When the gas-phase dissociative electron attachment e⁻ + Ta(NMe2)3 → Ta(NMe2)2 + NMe2⁻ is calculated with r2SCAN-D4//ωB97X-D3(BJ) (remark: not checked against measurements), the E$_{th}$ (thermochemical, 0 K) is 3.26 eV.